Calculated properties

- amorphous multicomponent oxide with In, Ga and Zn cations in a mole ratio of 1:3:2, O atom (of a hydroxyl; neighbours Ga at 2.01 Å (which has 5 O), Zn at 2.14 Å (4 O), In at 2.33 Å (6 O); H at 0.985 Å; 0.98 Å from the defect) at interstitial H (charge +1; as a hydroxyl; nearest metals Ga at 2.5 Å, Zn at 2.7 Å, In at 2.8 Å, Ga at 3.4 Å and Ga at 3.4 Å), 1 eV smearing, energy calibration from the experimental ZnO peak position: r2SCAN with a full core hole (remark: such values missed their lab check; a learned potential made the glass) O K-edge onset energy (σ = 0.25 Mb) 533.80 eV, center of mass of the O K-edge XAS spectrum between 528 and 548 eV 539.14 eV, energy of the 1st of 3 peaks in the oxygen K-edge X-ray absorption spectrum 536.1 eV, O K-edge absorption peak energy (2nd of 3 peaks) 537.4 eV, O K-edge XANES peak position (peak 3 of 3) 542.8 eV
- glassy WO<sub>3</sub>, reaction W-O + NH3 → W-NH2 + H-O of one molecule with one W-O bond, one representative site, d(W–O) = 1.93 Å, ∠W–O–W = 109°, attacked W bound to 6 O, leaving O to 2 W: r2SCAN+rVV10 (remark: barely checked against measurements; a learned potential made the glass; its cells are open ones, with large voids; probably about 0.2 eV too low, to judge by coupled cluster on molecules; the search is unsure in glasses with a metal; the attacked bond doesn't fully break) reaction barrier measured from the free molecule and the empty glass 0.56 eV, reaction barrier measured from the molecule's most stable state beside the bond 1.40 eV
- β-Si<sub>3</sub>N<sub>4</sub>(0001) with 6.0 NH<sub>2</sub>/nm² and 6.0 NH/nm², band of the rock of NH2 bonded to Si (the higher in wavenumber of 2 such; one mode per cell) at the reacting site after the step Ru(dmbd)(CO)3 → Ru(dmbd)(CO)2* + CO (dmbd = 2,3-dimethylbutadiene), 1.5 nm² surface cell: rev-vdW-DF2 (remark: not checked against measurements; the product may have lower forms; less sure, as it couples to atoms that were held) out-of-plane IR intensity per cell 2.2 km/mol
- amorphous In-Ga mixed oxide with a molar In-to-Ga ratio of 1:2, O atom (neighbours Ga at 1.90 Å (which has 3 O), Ga at 1.91 Å (5 O), In at 2.14 Å (6 O); 2.98 Å from the defect) at an O vacancy holding one H (charge -1; as H on metal; the missing O was bonded to 3 Ga; nearest metals Ga at 1.9 Å, Ga at 2.2 Å, Ga at 2.5 Å, Ga at 2.5 Å and Ga at 2.9 Å): r²SCAN (remark: not checked against measurements; a learned potential made the glass; metals trap two of the electrons, and in HSE06 such forms are almost never as stable as charge +1; includes a lasting rearrangement of the glass; without the cell's charged background, about 0.2 eV higher per unit of positive charge; with the core hole its sign may differ) O 1s XPS binding energy shift (initial-state approximation) referenced to the mean of all O sites in the defect-free film -0.12 eV, defect-induced initial-state shift in the O 1s binding energy of the same atom -0.57 eV